First-principles data

* Mn4Y2Ba2O11 in Cmmm: r2SCAN+U d_NN(Mn–O) 1.89 Å, d_NN(Y–O) 2.44 Å, d_NN(Ba–O) 2.78 Å
* Np2UK2Se6 in C2/m: r2SCAN+rVV10 shifted to the HSE06 gap long-wavelength index of refraction 2.40, high-frequency dielectric constant 5.78, n(589 nm) 2.36, long-wavelength Δn 0.590, birefringence Δn at 589 nm 0.979, direct absorption edge (α = 1 μm⁻¹) 1.99 eV
* Al2NiHf in Cmcm: DFT (r2SCAN) number of 5d electrons per hafnium atom in filled states 3.1, normalized first moment of the occupied Hf 5d projected density of states about E_F -2.68 eV, number of 3d electrons per nickel atom in filled states 8.9, normalized first moment of the occupied Ni 3d projected density of states about E_F -2.76 eV, number of 3p electrons per aluminum atom in filled states 2.4, normalized first moment of the occupied Al 3p projected density of states about E_F -3.73 eV
* ZnHgMg2Se4 in I-42m: r2SCAN+rVV10 mean Bader effective charge Q_B of Mg 1.65 e, mean Bader effective charge Q_B of Hg 0.44 e, mean Bader effective charge Q_B of Zn 0.84 e, mean Bader effective charge Q_B of Se -1.14 e
* MgHf2Ni9 in P4/mmm: DFT (r2SCAN) elastic constant C11 267 GPa, elastic constant C12 140 GPa, elastic constant C13 137 GPa, elastic constant C33 259 GPa, elastic constant C44 118 GPa, elastic constant C66 118 GPa
* ikunolite (Bi4S3) in R-3m: r2SCAN+rVV10 product of resistivity and electron mean free path along the least favourable axis 306 ×10⁻¹⁶ Ω m²
* Mo6CaTe8 in R-3: r2SCAN+rVV10 450 nm reflectance 45 %, 550 nm reflectance 41 %, 633 nm reflectance 44 %, 650 nm reflectance 43 %
* Al2Ba2CsF11 in I4/mmm: r2SCAN + SOC SOC-corrected r2SCAN band gap 8.14 eV
* Cu2PtMn in P4/mmm: DFT (r2SCAN) J_s 1.03 T, spin polarization at E_F -9 %
* Zn2AuLa8 in C2/m: DFT (r2SCAN) real part of the relative permittivity at 633 nm -13, imaginary permittivity ε″ at 633 nm 24
* InZr4Ge in P4/mcc: DFT (r2SCAN) number of 4d electrons per zirconium atom in filled states 3.1, normalized first moment of the occupied Zr 4d projected density of states about E_F -1.16 eV, number of 5s electrons per indium atom in filled states 1.1, normalized first moment of the occupied In 5s projected density of states about E_F -5.99 eV, number of 5p electrons per indium atom in filled states 2.5, normalized first moment of the occupied In 5p projected density of states about E_F -2.16 eV
* C15H18O2 in P-1: r2SCAN+rVV10 mean Bader effective charge Q_B of C 0.09 e, mean Bader effective charge Q_B of H 0.06 e, mean Bader effective charge Q_B of O -1.24 e
* ReSm3O7 in Amm2: DFT (r2SCAN) incompressibility 133 GPa
* In2RuCe in Cmcm: DFT (r2SCAN) V/N 22.5 Å^3/atom
* SnEu in Cmcm: DFT (r2SCAN) product of resistivity and electron mean free path along the least favourable axis 42.7 ×10⁻¹⁶ Ω m², spin polarisation of the current 25 %
* Mn2VNb in P4/mmm: DFT (r2SCAN) product of resistivity and electron mean free path along the least favourable axis 9.25 ×10⁻¹⁶ Ω m², spin polarisation of the current 7 %
* BeMgS2 in Cm: DFT (r2SCAN) n-type DOS effective mass 0.95 mₑ, effective density of states in the conduction band at room temperature 2.3e+19 cm⁻³, E_CB2 − E_CB1 0.93 eV, hole effective mass m_h* 0.95 mₑ, valence band DOS mass 2.0 mₑ, effective DOS N_v (T = 300 K) 7.2e+19 cm⁻³
* Al4Ni2HfSc in Amm2: DFT (r2SCAN) mean Bader effective charge Q_B of Sc 1.52 e, mean Bader effective charge Q_B of Hf 1.36 e, mean Bader effective charge Q_B of Ni -3.30 e, mean Bader effective charge Q_B of Al 0.93 e
* PtZr2Ge2 in P4/mbm: DFT (r2SCAN) interband ε_2 averaged over 800–2500 nm 32
* CaSb2P in P4mm: r2SCAN+rVV10 density of states at the Fermi level with spin-orbit coupling 0.32 per eV per atom
* Ni2Sc6As in Immm: DFT (r2SCAN) mean Bader effective charge Q_B of Sc 1.12 e, mean Bader effective charge Q_B of Ni -2.28 e, mean Bader effective charge Q_B of As -2.17 e
* HfGaInF6 in C2: DFT (r2SCAN) d_NN(Hf–F) 1.97 Å, d_NN(Ga–F) 2.23 Å, d_NN(In–F) 2.63 Å
* CsCuCm2S4 in Cmcm: r2SCAN+rVV10 V/N 24.9 Å^3/atom
* Sn3IrNi4La2 in P-4m2: DFT (r2SCAN) V/N 19.5 Å^3/atom